Calculated properties

GGA-PBEsol predicts that YPd2Ga (P63/mmc) has a shear modulus of elasticity of 40 GPa and a modulus of elasticity in tension of 108 GPa.
HSE06+D3 predicts that RbMo2O4F5 (Imm2) has a mean atomic volume of 15.4 Å3/atom.
r²SCAN predicts that the (001) surface of RhIrSb (Pnma) has a WF of 4.51 eV.
r²SCAN predicts that Ba2SnB6O12 (R-3) has a volumetric mass density of 3.91 g cm⁻³, an energy relative to competing phases of 59 meV atom⁻¹ and a cohesive energy of the solid of 6.39 eV per atom.
r²SCAN+D4 predicts that the (001) surface of AuPO4 (P4/n) has a valence band maximum below the vacuum level of 7.90 eV.
HSE06+D3 predicts that GeAsS3F (C2/m) has a total magnetic moment per atom of 0.00 μB per atom.
r²SCAN gives a (101)-oriented surface of BiSeCl (Pnma) a valence band maximum below the vacuum level of 6.25 eV.
r²SCAN predicts that Ta26C27 (Fm-3m) has a mean atomic volume of 11.3 Å3/atom.
HSE gives RaMg2Sb2 (P-3m1) a calculated energy gap of 1.42 eV.
r²SCAN predicts that La2YThN4 (P2/c) has a bulk elastic modulus of 152 GPa.
r²SCAN gives Sr3LuInO6 (R-3c) a bulk elastic modulus of 101 GPa.
r²SCAN predicts that TiCuGe (P4/nmm) has a total magnetic moment per atom of 0.00 μB per atom.